DFT results

| Formula | Case | Functional | Remark | Result |
|---|---|---|---|---|
| the gas-phase ligand exchange Ti(N(CH3)2)2Cl2 + Al(CH3)3 → Ti(N(CH3)2)2(CH3)Cl + Al(CH3)2Cl | - | r2SCAN-D4//ωB97X-D3(BJ) | not checked against measurements | ΔHTS (298 K, singlet, step 1 of 2, vs. separated reactants) -23.2 kJ mol⁻¹ |
| reaction SiH4* → SiH3* + H* on Si-terminated MnP-type RhSi(011) (axes b < a < c) precovered with 8.8 Cl per nm² | 1.58 nm² cell | r2SCAN+rVV10//rev-vdW-DF2 | not checked against measurements | reaction energy E_rxn, non-interacting separate adsorbates -1.26 eV |
| Sn at the Σ13 (31-40)[0001] symmetric tilt grain boundary in hcp Ru | one solute atom per 0.83 nm² | r2SCAN | this method missed its lab check | segregation energy at the most stable site, relative to a substitutional site in bulk Ru (negative = favorable segregation) -1.17 eV |
| clean Cu(111) surface | C atom (bonded to 3 H and As; one of 3 alike) of intact adsorbed AsMe3, coverage 1.14 per nm² | r2SCAN on r2SCAN+rVV10 geometries | the hole is probably overscreened in this small cell | atoms-in-molecules (AIM) charge on C with the core vacancy present and its charge counted -1.22 e; screening electrons gained by the adsorbate with the core hole (Bader count, which overstates charge transfer) 0.49 |